DFT results

GW (G0W0@HSE06) run on delafossite silver aluminum oxide (R-3m), +1.5% biaxial strain in the (10-10) plane finished: computed smallest direct gap = 4.402 eV
LDA+SOC run on LaIrH6 (R-3m) finished: computed smallest direct gap = 2.660 eV
r²SCAN+SOC run on ZrPtSSe3 (P3m1) finished: computed smallest direct gap = 0.888 eV
hybrid DFT (HSE06) run on Sn2Si3 (Cm) finished: computed smallest direct gap = 0.452 eV